Crystal & Space group & Method & net spin moment [Bohr magnetons per atom] \\
\hline
Pd2Te3 & R-3c & DFT-r2SCAN & 0.00 \\
calcium metagermanate perovskite & Pnma & DFT-r2SCAN & 0.00 \\